Simulation summary

Task: estimate the Boltzmann transport with scattering in proportion to the density of states (r2SCAN's bands fitted to HSE06's, with spin-orbit coupling) result for barium diselenide (C2/c) (temperature: 600, bands: hse06, doping: 19).
Answer: Seebeck coefficient with 10¹⁹ electrons per cm³ at 600 K, with scattering in proportion to the density of states -407 μV/K and Seebeck coefficient with 10¹⁹ holes per cm³ at 600 K, with scattering in proportion to the density of states 488 μV/K

Task: estimate the Boltzmann transport with scattering in proportion to the density of states (r2SCAN's bands fitted to HSE06's, with spin-orbit coupling) result for Hg2W3MoSe6S2 (P-3m1) (temperature: 600, bands: hse06, doping: 19).
Answer: Seebeck coefficient with 10¹⁹ electrons per cm³ at 600 K, with scattering in proportion to the density of states -418 μV/K and Seebeck coefficient with 10¹⁹ holes per cm³ at 600 K, with scattering in proportion to the density of states 339 μV/K

Q: What does Boltzmann transport with scattering in proportion to the density of states (r2SCAN's bands fitted to HSE06's, with spin-orbit coupling) give for Cu$_{3}$HgZn$_{2}$GaSiTe$_{8}$ (P222) (temperature: 600, bands: hse06, doping: 19)?
A: The Seebeck coefficient with 10¹⁹ electrons per cm³ at 600 K, with scattering in proportion to the density of states is -133 μV/K and the Seebeck coefficient with 10¹⁹ holes per cm³ at 600 K, with scattering in proportion to the density of states is 280 μV/K.

Task: estimate the Boltzmann transport with scattering in proportion to the density of states (r2SCAN's bands fitted to HSE06's, with spin-orbit coupling) result for hexagonal GST124 (R-3m) (temperature: 600, bands: hse06, doping: 19).
Answer: Seebeck coefficient with 10¹⁹ electrons per cm³ at 600 K, with scattering in proportion to the density of states -109 μV/K and Seebeck coefficient with 10¹⁹ holes per cm³ at 600 K, with scattering in proportion to the density of states 91 μV/K

Task: estimate the Boltzmann transport with scattering in proportion to the density of states (r2SCAN's bands fitted to HSE06's, with spin-orbit coupling) result for PbSn$_{2}$GeTe$_{4}$ (Cm) (temperature: 600, bands: hse06, doping: 19).
Answer: Seebeck coefficient with 10¹⁹ electrons per cm³ at 600 K, with scattering in proportion to the density of states -216 μV/K and Seebeck coefficient with 10¹⁹ holes per cm³ at 600 K, with scattering in proportion to the density of states 255 μV/K

Q: What does Boltzmann transport with scattering in proportion to the density of states (r2SCAN's bands fitted to HSE06's, with spin-orbit coupling) give for ordered Cd$_{0.5}$Zn$_{0.5}$Sb$_{2}$ (P4$_{1}$) (temperature: 600, bands: hse06, doping: 19)?
A: The Seebeck coefficient with 10¹⁹ electrons per cm³ at 600 K, with scattering in proportion to the density of states is -230 μV/K and the Seebeck coefficient with 10¹⁹ holes per cm³ at 600 K, with scattering in proportion to the density of states is 293 μV/K.

Task: estimate the Boltzmann transport with scattering in proportion to the density of states (r2SCAN's bands fitted to HSE06's, with spin-orbit coupling) result for Pb$_{2}$GeTeSe$_{2}$ (P3m1) (temperature: 600, bands: hse06, doping: 19).
Answer: Seebeck coefficient with 10¹⁹ electrons per cm³ at 600 K, with scattering in proportion to the density of states -178 μV/K and Seebeck coefficient with 10¹⁹ holes per cm³ at 600 K, with scattering in proportion to the density of states 251 μV/K

Q: What does Boltzmann transport with scattering in proportion to the density of states (r2SCAN's bands fitted to HSE06's, with spin-orbit coupling) give for BiSbSe$_{3}$S (Cm) (temperature: 600, bands: hse06, doping: 19)?
A: The Seebeck coefficient with 10¹⁹ electrons per cm³ at 600 K, with scattering in proportion to the density of states is -330 μV/K and the Seebeck coefficient with 10¹⁹ holes per cm³ at 600 K, with scattering in proportion to the density of states is 275 μV/K.

Q: What does Boltzmann transport with scattering in proportion to the density of states (r2SCAN's bands fitted to HSE06's, with spin-orbit coupling) give for CuAuGaAlTe4 (I-4) (temperature: 600, bands: hse06, doping: 19)?
A: The Seebeck coefficient with 10¹⁹ electrons per cm³ at 600 K, with scattering in proportion to the density of states is -85 μV/K and the Seebeck coefficient with 10¹⁹ holes per cm³ at 600 K, with scattering in proportion to the density of states is 195 μV/K.

Task: estimate the Boltzmann transport with scattering in proportion to the density of states (r2SCAN's bands fitted to HSE06's, with spin-orbit coupling) result for ZnSb$_{2}$ (P2$_{1}$/c) (temperature: 600, bands: hse06, doping: 19).
Answer: Seebeck coefficient with 10¹⁹ electrons per cm³ at 600 K, with scattering in proportion to the density of states -192 μV/K and Seebeck coefficient with 10¹⁹ holes per cm³ at 600 K, with scattering in proportion to the density of states 278 μV/K